According to r²SCAN+rVV10, the (11-20) face of Li₇Cu₂N₃ [R-3m, no. 166] has a surface energy σ of 0.65 J/m2.
According to r²SCAN+rVV10, the (211) surface of K2GeSe3 [P-1] has a surface energy σ of 0.23 J/m2.
According to r²SCAN, the (101) face of Ba₂CuUO₆ [I4/m, no. 87] has a surface energy σ of 0.80 J/m2.
At the r²SCAN level, the (11-20) surface of Nb5Si3B [P63/mcm] shows a surface energy σ of 2.47 J/m2.